formula	case	functional	remark	reactive adsorption energy from the gas (negative if exothermic) [eV]
SiH2 adsorbed on α-cristobalite SiO2(101) with 2.4 OSiMe3 and 2.4 OH per nm²	coverage 0.61 per nm², reacted: SiCH5 (with CH3 from the surface, on Si)	RPBE-D3//r²SCAN+rVV10	not checked against measurements; one of several forms of this termination; other products may be lower	-2.45
Hf(MeCp)2Me(OMe) adsorbed on bare Mo(110)	coverage 0.65 per nm², reacted: its Hf on 1 Mo, 4 of its C on 2 Mo, 1 of its H on 2 Mo, 3 of its C on 1 Mo, 1 of its H on 1 Mo, rearranged, and in the adsorbate 4 Hf-C and 1 C-H bonds opened and 1 Hf-H bond formed	r²SCAN+rVV10	this method missed its lab check; other products may be lower	-3.98
H2S adsorbed on bare Ni(111)	coverage 1.20 per nm², reacted: split into S (on Ni) and 2 × H (on Ni), 2 S-H bonds opened	vdW-DF2	the same calculation in r2SCAN+rVV10 missed its lab check; other products may be lower	-1.97
AlMe3 adsorbed on Si(100)-(2×1), with one OH and one H on each dimer, and every OH on the same side of the row	coverage 0.85 per nm², reacted: split into AlC2H7O (with OH from the surface, on O) and CH3 (on Si), 1 Al-C bond opened	rev-vdW-DF2//r²SCAN+rVV10	not checked against measurements; counts from the monomer, though the vapour can be largely dimers; other products may be lower	-1.74